Computed values

r2SCAN shifted to the HSE06 gap gives YOF (No. 62) a na(589 nm) of 1.79, a nb(589 nm) of 1.82 and an index of refraction along c at a wavelength of 589 nm of 1.78. Measurements on YOF (orthorhombic) find a refractive index of 1.76 (at 589 nm).

r2SCAN shifted to the HSE06 gap+SOC predicts that Pb5I2F8 (No. 160) has a RI at 589 nm (polarization ⊥ c) of 2.24 and an index of refraction along c at a wavelength of 589 nm of 2.36.

r2SCAN shifted to the HSE06 gap predicts that γ-Ag3SI has a RI at 589 nm (polarization ⊥ c) of 2.98 and an index of refraction along c at a wavelength of 589 nm of 3.03.

r2SCAN+U shifted to the HSE06 gap predicts that TlSn2VF8 (P-1) has a principal index of refraction at λ = 589 nm with vibration direction 44° from c of 1.78, a refractive index at 589 nm in a direction 35° from the a axis of 1.81 and a principal index of refraction at λ = 589 nm with vibration direction 46° from c of 1.92.

r2SCAN shifted to the HSE06 gap gives InAlN2 (No. 26) a na(589 nm) of 2.34, a nb(589 nm) of 2.38 and an index of refraction along c at a wavelength of 589 nm of 2.39.

r2SCAN+U shifted to the HSE06 gap gives Mn(HSO4)2 (No. 14) a principal index of refraction at λ = 589 nm with vibration direction 8° from c of 1.56, a nb(589 nm) of 1.58 and a refractive index (589 nm, nearly ⊥ bc plane) of 1.59.

r2SCAN shifted to the HSE06 gap predicts that SrEu2Ti2O7 (No. 139) has a RI at 589 nm (polarization ⊥ c) of 1.29 and an index of refraction along c at a wavelength of 589 nm of 1.79.

r2SCAN shifted to the HSE06 gap+SOC gives BiAsO3 (No. 11) a refractive index at 589 nm in a direction 3° from the a axis of 2.26, a refractive index at 589 nm nearly normal to the ab plane of 2.33 and a nb(589 nm) of 2.43.

r2SCAN shifted to the HSE06 gap gives Rb2In3 (No. 139) a RI at 589 nm (polarization ⊥ c) of 3.76 and an index of refraction along c at a wavelength of 589 nm of 3.78.

r2SCAN+rVV10 shifted to the HSE06 gap predicts that BiCdBr (No. 8) has a refractive index at 589 nm nearly normal to the ab plane of 3.15, a nb(589 nm) of 3.38 and a refractive index at 589 nm in a direction 8° from the a axis of 3.85.

r2SCAN+rVV10 shifted to the HSE06 gap gives GePH (No. 36) a na(589 nm) of 3.49, a nb(589 nm) of 3.23 and an index of refraction along c at a wavelength of 589 nm of 3.61.

r2SCAN+rVV10 shifted to the HSE06 gap gives C15H6BrF4N (P-1) a n(589 nm) at 40° from the b axis of 1.53, a refractive index at 589 nm in a direction 35° from the a axis of 1.91 and a principal index of refraction at λ = 589 nm with vibration direction 44° from c of 2.90.

r2SCAN+rVV10 shifted to the HSE06 gap gives CsHgNpTe3 (No. 63) a na(589 nm) of 3.67, a nb(589 nm) of 2.74 and an index of refraction along c at a wavelength of 589 nm of 3.17.

r2SCAN+rVV10 shifted to the HSE06 gap predicts that Ra2HOAt (C2/m) has a refractive index at 589 nm in a direction 17° from the a axis of 2.05, a principal index of refraction at λ = 589 nm with vibration direction 46° from c of 2.08 and a nb(589 nm) of 2.09.

r2SCAN+U shifted to the HSE06 gap predicts that CaFe2Ti2(PO4)6 (No. 146) has a RI at 589 nm (polarization ⊥ c) of 1.44 and an index of refraction along c at a wavelength of 589 nm of 1.28.

r2SCAN shifted to the HSE06 gap gives Bi2CmO4Br (No. 123) a RI at 589 nm (polarization ⊥ c) of 2.38 and an index of refraction along c at a wavelength of 589 nm of 2.28.